Simulation summary

Sr9Ti4O17 [No. 139] by r2SCAN → density ρ 4.99 g/cm^3, energy relative to competing phases 5 meV atom⁻¹, E_coh 6.08 eV per atom
Ta5VN6 [No. 187] by r2SCAN → density ρ 13.78 g/cm^3, E_coh 7.42 eV per atom, total density of states (TDOS) at EF 0.037 per eV per atom
Ti2TaNbC4 [No. 186] by r2SCAN → density ρ 8.02 g/cm^3, energy relative to competing phases 93 meV atom⁻¹, E_coh 7.56 eV per atom, total density of states (TDOS) at EF 0.34 per eV per atom
KHgSnNb3S6 [P63] by r2SCAN+rVV10 → density ρ 5.49 g/cm^3, energy relative to competing phases 119 meV atom⁻¹, E_coh 4.73 eV per atom, total density of states (TDOS) at EF 0.23 per eV per atom